PBEsol ΔSCF on r²SCAN+rVV10 geometries predicts that a surface Mg atom (bonded to 5 O; 2.2 Å below the adsorbate-free surface's top heavy atom) beside intact adsorbed ZrCp(NMe2)3 on bare MgO(100) (coverage 0.71 per nm²) (remark: its lab check passed, but had no case like this; a bond of the surface opens) has a core-level Mg 2p3/2 binding-energy shift (relative to the substrate's own line) of 0.26 eV.